wurtzite gallium nitride (P6_3mc), pair made of N-site P and Ga-site Li (P(N)–Li(Ga)), charge -1, spin 1/2, about C3v symmetry, nucleus: N with 3 Ga at 1.89 to 1.90 Å and 1 Li at 1.96 Å, 3.1 Å from the atom with the most spin, mean of 3 alike
functional: r²SCAN on HSE06 geometries
CQ(¹⁴N): -1.78 MHz
net unpaired spin inside the atomic Voronoi polyhedron: 0.096 electrons

wurtzite ZnO(10-10) face after fluorination to 11.9 F atoms per nm², surface F atom (bonded to 3 Zn; 1.2 Å below the adsorbate-free surface's top heavy atom) beside reacted ClF3 (split into ClF2 (on O and Zn) and F (on Zn)), coverage 0.75 per nm²
functional: r²SCAN ΔSCF on r²SCAN+rVV10 geometries
remark: its lab check passed, but had no case like this; the surface is metastable, as it has a lower form; other products may be lower
F 1s core ionization energy (relative to the vacuum level of the surface with no adsorbate, calibrated using one experimental peak): 691.37 eV

(111) face of bare gold, ordered monolayer of the phosphonic acid C7H9O3P (R-PO(OH)2 → RPO3H* + ½ H2, R = benzyl), 4.58 molecules per nm², 2 per cell
functional: optB88-vdW on rev-vdW-DF2 geometries
remark: this kind of calculation missed its lab check; such changes were mostly too negative; noisy by about 0.05 eV; without the herringbone reconstruction
ΔΦ: -0.24 eV

amorphous ternary oxide containing indium and gallium in a mole ratio of 2 to 1, Ga atom (bonded to 5 O; 3.52 Å from the defect) at an O vacancy (charge 0; the missing O was bonded to 2 In and 2 Ga; nearest metals Ga at 1.6 Å, In at 2.1 Å, Ga at 2.2 Å, In at 2.4 Å and Ga at 3.4 Å)
functional: r2SCAN
remark: not checked against measurements; a learned potential made the glass; the structure isn't a minimum in HSE06; with the core hole its sign may differ
Ga 1s binding energy shift in the initial-state approximation, relative to the Ga mean in the pristine film: -0.44 eV
initial-state Ga 1s core-level binding energy shift relative to the same atom in the defect-free structure: -0.01 eV

TS3 for Zr–O cleavage by H2SO4 in the ZrO2 cluster model Zr(OH)3-OZr(OH)3 in aqueous solution, 3 further explicit waters, etchant at 1 mol/L, its parts already together, a path on which the metal first binds the new group; at this point: H transfer
functional: B3LYP-D4/C-PCM
d(Zr–O) for the bond to the leaving group: 2.362 angstrom
abs(ν_imag): 614 1/cm

V_O+N near the SiO2/4H-SiC polar-face interfaces, 0.9 Å into the amorphous SiO2 from interface 1, the Si face, (0001), of 4H-SiC against SiO2
functional: HISS
remark: one site in one model; not checked against measurements
energy change on passivation with the atomic chemical potential set by N2 molecules and the Fermi level at the center of the 4H-SiC bandgap (negative if energy is released): -0.87 eV
passivation reaction energy (negative if exothermic) from NH3, releasing 3/2 H2, Fermi level at mid-gap of 4H-SiC: 0.35 eV

4-atom Ir cluster on hydroxylated α-Al2O3(0001), with 15.3 bridging OH per nm², lowest form found, unreacted with the surface
functional: HSE06+D3(BJ)//r²SCAN+rVV10
remark: the same calculation in r2SCAN+rVV10 missed its lab check; the intact adatom is only metastable
binding energy per atom relative to isolated adatoms (positive = bound): 2.24 eV

bare AlN(10-10), ordered monolayer of the phosphonic acid C18H39O3P (R-PO(OH)2 → RPO3H* + H*, R = octadecyl, H* on a surface anion), 4.32 molecules per nm², 2 per cell
functional: r²SCAN+rVV10 on rev-vdW-DF2 geometries
remark: this kind of calculation missed its lab check; such changes were mostly too negative; protons moved, so the layer isn't quite the equation's product; the molecules pull a cation off the surface, and may etch it
work function change upon coating (vacuum level shift, no band bending): -1.14 eV

Si-Si bond of the SiGe cluster model Si(OH)3-Si(SiH3)(GeH3)2 undergoing oxidation by peroxyacetic acid in aqueous solution, 3 further explicit waters, etchant at 1 mol/L, multistep oxidation
functional: LC-ωPBE-D3(BJ)/SMD//B3LYP-D4
remark: this method missed its lab check; in ωB97M-V/SMD it lies below a neighboring minimum, so is no barrier from that side
relative Gibbs energy of TS2 (hydrogen transfer, 25 °C, separated reactants as zero): 60.2 kJ mol⁻¹

first-order saddle point on the gas-phase protolysis pathway from In(CH3)3 + H2O2 to In(CH3)2(OOH) + CH4, singlet path
functional: ωB97X-D3(BJ)
d(H–C) of the forming bond: 1.44 angstrom
H–C Mayer bond order (forming bond): 0.46

beta-Ga2O3 (C2/m), Hf on Ga's site next to N on O's site, in its lowest form at each charge
functional: HSE06
remark: the pair may not be bound; its two charges lie on unlike sites or axes; not checked against measurements
trap level Et − Ev (0/+1): 1.70 eV
linear pressure coefficient of ε(+1/0) − E_VBM: 2 meV/GPa
pressure coefficient of the energy separation from the (+1/0) level up to the CBM: 44 meV/GPa

hexagonal lanthanum oxide (P-3m1), La-site Sn (Sn(La)), net spin 0 μB at charge +1 and 1 μB at charge 0, in a metastable form at charge 0
functional: r2SCAN
remark: one charge is never the lowest (negative U); from an extrapolated curve; such values missed their lab check
relaxation energy in charge state 0, from the equilibrium geometry of charge state +1: 1.90 eV

amorphous indium gallium zinc oxide with an atomic ratio of In:Ga:Zn = 1:4:1, O atom (bonded to 1 In, 1 Ga and 1 Zn; 3.17 Å from the defect) at an O vacancy (charge +2; the missing O was bonded to 1 In, 2 Ga and 1 Zn; nearest metals In at 2.4 Å, Ga at 2.5 Å, Zn at 2.7 Å, Ga at 2.8 Å and Zn at 3.2 Å)
functional: r2SCAN
remark: not checked against measurements; a learned potential made the glass; includes a lasting rearrangement of the glass; without the cell's charged background, about 0.2 eV higher per unit of positive charge; with the core hole its sign may differ
O 1s binding energy shift in the initial-state approximation, relative to the O mean in the pristine film: -0.46 eV
initial-state O 1s core-level binding energy shift relative to the same atom in the defect-free structure: 0.07 eV

bare GaSb(110), reaction Te (adatom) + Sb (top layer) → Te (top layer) + Sb (adatom) (an adatom's exchange into the top layer), 1.58 nm² cell
functional: r²SCAN+rVV10
remark: not checked against measurements
activation barrier: 0.69 eV
reverse activation energy: 0.96 eV

reaction SiH2I2* → SiHI2* + H* on Si-terminated IrSi(011) (axes b < a < c) precovered with 2.5 CH2CHCH2 per nm², 1.57 nm² cell
functional: harmonic transition-state theory on RPBE//rev-vdW-DF2
remark: the layer rearranges into a higher form than its reference, and a lower one may exist
log₁₀(k_−1/s⁻¹), reverse step, per site with θ = 1 for each reacting adsorbate, T = 300 °C: -4.6

Pt on Zr's site in amorphous Ru50Zr50, mean over sites
functional: r2SCAN
remark: not checked against measurements; a learned potential made the glass; some hops end in hardly any well; only 1 site gave a value; sites were chosen for an easy hop of the host's atom
energy barrier for hopping into an adjacent Zr vacancy: 0.43 eV